First-principles data

## TlOCN (#46)
DD-RSH-CAM with spin-orbit coupling results
calculated band gap Eg: 4.32 eV

## K3NaMgCl6 (#167)
HSE06 results
calculated band gap Eg: 6.64 eV

## cubic La2O3 (#206)
HSE06 results
calculated band gap Eg: 4.95 eV
lab value: La2O3 (C-form, Ia-3): optical gap = 5.6 eV (film, onset of strong absorption, UV absorption edge)

## Li7TaO6 (P-1)
HSE06 results
calculated band gap Eg: 6.20 eV